Calculated properties

Q: What does PBEsol give for Fe6Ga2N (space group P4/mmm) (biaxial ε∥ = +1.6%, (001) plane)?
A: The lattice strain perpendicular to the (001) planes is -2.445 %.

Task: estimate the HSE06 result for K2BaIrO4 (space group I-4m2) (+1% biaxial strain in the (001) plane).
Answer: lattice strain perpendicular to the (001) planes -0.531 %

Task: estimate the r2SCAN result for Ir4CoAl5 (space group P4/mmm) (biaxial ε∥ = +2.4%, (001) plane).
Answer: lattice strain perpendicular to the (001) planes -1.614 %

Task: estimate the r2SCAN result for Sr2Pd4As3 (space group I-4m2) (+0.5% biaxial strain in the (001) plane).
Answer: lattice strain perpendicular to the (001) planes -0.459 %

Task: estimate the PBEsol result for MgZnO2 (space group I-42d) (biaxial ε∥ = +1.5%, (001) plane).
Answer: lattice strain perpendicular to the (001) planes -2.277 %

Task: estimate the HSE06+D3 result for SrSb4O6Br2 (space group I4/mmm) (biaxial ε∥ = +0.75%, (001) plane).
Answer: lattice strain perpendicular to the (001) planes -1.222 %

Task: estimate the r2SCAN result for PrMo2Si2C (space group P4/mmm) (biaxial ε∥ = -0.75%, (001) plane).
Answer: lattice strain perpendicular to the (001) planes 0.444 %

Task: estimate the r2SCAN result for Sc3IrZn2 (space group I4/mmm) (biaxial ε∥ = -1%, (001) plane).
Answer: lattice strain perpendicular to the (001) planes 1.060 %

Task: estimate the HSE06 result for LiSr2AuO4 (space group P4/mmm) (biaxial ε∥ = -1%, (001) plane).
Answer: lattice strain perpendicular to the (001) planes 0.382 %

Q: What does PBEsol give for MnPd5Si (space group P4/mmm) (biaxial ε∥ = +2.4%, (001) plane)?
A: The lattice strain perpendicular to the (001) planes is -2.577 %.

Q: What does r2SCAN+rVV10 give for Sn5Ge3O8 (space group P4mm) (biaxial ε∥ = -0.75%, (001) plane)?
A: The lattice strain perpendicular to the (001) planes is 0.590 %.

Task: estimate the r2SCAN result for Ta5Nb2 (space group I4/mmm) (biaxial ε∥ = -4.5%, (001) plane).
Answer: lattice strain perpendicular to the (001) planes 5.977 %